| crystal | case | method | remark | result |
|---|---|---|---|---|
| (Y, W) co-doped monoclinic HfO2 (P21/c) with 12.5% Y and 6.25% W on the cation sites | stress-free, one quasi-random Hf26Y4W2O64 cell | r2SCAN+rVV10 | - | effective coordination number (ECN) of Y 6.8; mean interatomic distance from Y to its bonded neighbors 2.251 Å; effective coordination number (ECN) of Hf 6.6; mean interatomic distance from Hf to its bonded neighbors 2.126 Å; effective coordination number (ECN) of W 6.2; mean interatomic distance from W to its bonded neighbors 1.969 Å |
| tetragonal (P42/nmc) HfO2 co-doped with 3.12 at.% Y and 3.12 at.% P (cation basis) | stress-free, one quasi-random Hf30YPO64 cell | r2SCAN+rVV10 | the tetragonal cell is distorted, and is tetragonal only on average | effective coordination number (ECN) of Y 7.8; mean interatomic distance from Y to its bonded neighbors 2.311 Å; effective coordination number (ECN) of Hf 6.5; mean interatomic distance from Hf to its bonded neighbors 2.126 Å; effective coordination number (ECN) of P 4.0; mean interatomic distance from P to its bonded neighbors 1.561 Å |
| antipolar o-ZrO2 (Pbca) doped with 3.12 cat.% Y and with H on 1.56% of the anion sites | stress-free, one quasi-random Zr31YO63H cell | r2SCAN+rVV10 | - | effective coordination number (ECN) of Y 6.9; mean interatomic distance from Y to its bonded neighbors 2.253 Å; effective coordination number (ECN) of Zr 6.8; mean interatomic distance from Zr to its bonded neighbors 2.149 Å; effective coordination number (ECN) of O 3.4; mean interatomic distance from O to its bonded neighbors 2.149 Å |